DFT results

At the HISS+SOC level, a (10-10) slab of ordered YPt2In0.5Ga0.5 [P-3m1] (film 11.5 angstroms in thickness) shows a mean density of states in a window of roughly ±0.2 eV centred on E_F of 0.406 states/eV per atom.
At the PET-MAD-S 1.6+D3(BJ) (machine-learned potential) level, In2Al2GaBP6 [Cm] shows a ΔE_f of -0.38 eV atom⁻¹.
At the hybrid DFT (HSE06) level, Ir2SrO6 [P-31m] (remark: doubtful: it includes the strain energy of another functional's geometry) shows a ΔE_f of -1.20 eV atom⁻¹.
At the hybrid DFT (HSE06) level, a neutral Ga-on-In antisite defect (Ga(In)) (site 4 of 4) in ordered In0.5Ga0.125Al0.375N [Pm] (supercell size: 32 atoms, reference: pure elements) (remark: doubtful: it includes the strain energy of another functional's geometry) shows a defect formation enthalpy ΔH_f of -1.42 eV.
According to DFT-PBEsol, a neutral Zn vacancy (V(Zn)) (site 4 of 5) in ordered Hg0.375Zn0.625S0.75Se0.25 [P3m1] (48-atom supercell) has a computed ε(lowest unoccupied) − ε(highest occupied) of 0.000 eV.
According to hybrid DFT (HSE06), Au6PdCo2 [C2/m] has a mean density of states in a window of roughly ±0.4 eV centred on E_F of 0.260 states/eV per atom, a degree of spin polarisation around E_F of -7.78 % and a maximum site-projected spin moment of 2.107 μ_B.
At the MVS level, ordered Mg0.5Zn0.5SiP2 [I-4] shows a computed largest energy gap near the Fermi level of 1.816 eV and a computed ε(lowest unoccupied) − ε(highest occupied) of 1.816 eV.
According to rMS-RPBEl, CsCrTe2 [C2/m] has a net spin moment of 0.75 μB/atom.
According to DFT (r2SCAN), Li on the Ag site (Li(Ag)) in AgAu3 [Cmmm] (on 1 of 8 sublattice sites) has a mean density of states in a window of roughly ±0.4 eV centred on E_F of 0.258 states/eV per atom.
According to DFT (LDA), a slab model of the (100) surface of GaSb (~14 Å thick, outermost Sb replaced by Bi) has a mean density of states in a window of roughly ±0.2 eV centred on E_F of 0.446 states/eV per atom.
According to SG4, Cu2BaSi [P63/mmc] (remark: doubtful: it includes the strain energy of another functional's geometry) has a ΔE_f of -0.29 eV atom⁻¹.
At the hybrid DFT (HSE06) level, a neutral N vacancy (V(N)) (next to 6 In) in In3Sc2YN6 [P4/mmm] (supercell size: 48 atoms, reference: pure elements) (remark: doubtful: it includes the strain energy of another functional's geometry) shows a defect formation enthalpy ΔH_f of 1.77 eV.
According to SOGGA, Y on the La site (Y(La)) in AuLaSi [P-6m2] (on 1 of 8 sublattice sites) has a mean density of states in a window of roughly ±0.4 eV centred on E_F of 0.681 states/eV per atom.
According to DFT (r2SCAN), a neutral Pt self-interstitial (Pt(i)) in Pt3IrBa2Ge4 [P-4m2] (supercell size: 30 atoms, reference: pure elements) has a defect formation enthalpy ΔH_f of 1.07 eV.
According to PET-OMat-S (machine-learned potential), a neutral B interstitial in EuRu2P2 [I4/mmm] (25-atom cell, from the pure elements) has a defect formation enthalpy ΔH_f of 1.67 eV.
According to vdW-DF-C09, a (0001) slab of Nb5Ta2 [R-3m] (film 13.3 angstroms in thickness) has a workfunction of 3.53 eV.
At the DFT (LDA) level, a (11-20) slab of In4CdSb4S [R3m] (film 9.1 angstroms in thickness) shows an ionization potential of 4.92 eV.
According to DFT (r2SCAN), the (101) surface of LaAuO [P4/nmm] (3.5 Å film) has an ionization potential of 3.89 eV.
According to DFT (r2SCAN), Ga3Al3P4Sb2 [Cm] has a computed largest energy gap near the Fermi level of 1.121 eV and a computed ε(lowest unoccupied) − ε(highest occupied) of 1.121 eV.
At the MACE-MPA-0 (machine-learned potential) level, Re substituting for Ge in β-MoGe2 [I4/mmm] (1 in 18) shows a substitution energy E_sub of 1.71 eV.
At the DFT (r2SCAN) level, RuPdSb [F-43m] shows a lattice parameter a of 6.055 angstrom, a mass per unit volume of 9.852 g/cm³, a mean nearest-neighbour distance of 2.622 angstrom and a mean Sb–neighbor distance (8 nearest neighbors) of 2.622 angstrom.
At the MACE-MPA-0 (machine-learned potential) level, a (100) slab of orthorhombic CuSrO2 (film 5.4 angstroms in thickness) shows a γ_surf of 0.93 J/m2.
At the DFT-PBEsol level, Pt4SrBaGeSb3 [I212121] shows a ΔE_f of -0.79 eV atom⁻¹.
At the DFT (LDA) level, AsSeBr [P21/m] shows a volume per atom of 25.0 Å3/atom.
At the DFT-PBEsol level, ordered Hf0.5Zr0.5TiPd [I4/mmm] shows a mean density of states in a window of roughly ±0.4 eV centred on E_F of 0.759 states/eV per atom and a mixing energy relative to ZrTiPd and HfTiPd in the P4/mmm structure of 0.458 meV per atom.
At the PET-OMat-S (machine-learned potential) level, a neutral La self-interstitial (La(i)) in LaCa6Te8 [I4/mmm] (supercell size: 30 atoms, reference: pure elements) shows a defect formation enthalpy ΔH_f of -4.44 eV.
According to OFR2, UOS [P4/nmm] has a net spin moment of 0.64 μB/atom.
At the hybrid DFT (HSE06) level, Fe on the Mn site (Fe(Mn)) in Bi2Mn2Ca [P-3m1] (on 1 of 12 sublattice sites) (remark: doubtful: the moment doesn't fit the electron count, so bands are partly filled on this k-mesh) shows a computed largest energy gap near the Fermi level of 0.686 eV, a computed ε(lowest unoccupied) − ε(highest occupied) of 0.000 eV, a total magnetic moment per cell of 2 μ_B and a maximum site-projected spin moment of 4.436 μ_B.
According to DFT (LDA), the neutral N interstitial (N(i)) in WTa3S7Se [Cm] (36-atom supercell) has a mean density of states in a window of roughly ±0.4 eV centred on E_F of 0.432 states/eV per atom.
According to DFT-PBEsol, a (110) slab of Ta2NbV2C5 [I4/mmm] (film 8.7 angstroms in thickness) has a γ_surf of 1.55 J/m2.
At the hybrid DFT (HSE06) level, K2FrAs [Fm-3m] (remark: doubtful) shows a reciprocal of the direction-averaged inverse hole effective mass of 0.368 m₀.
At the DFT (r2SCAN) level, the (100) surface of WAgCu [I4mm] (10.9 Å film) shows a mean density of states in a window of roughly ±0.2 eV centred on E_F of 0.596 states/eV per atom.